crystal	space group	system	functional	density of states N(E) averaged over approximately EF ± 0.2 eV [states/eV per atom]
ordered NbSSe0.5Te0.5	Pm	keeping the Ti2S2SeTe lattice	rVV10	0.759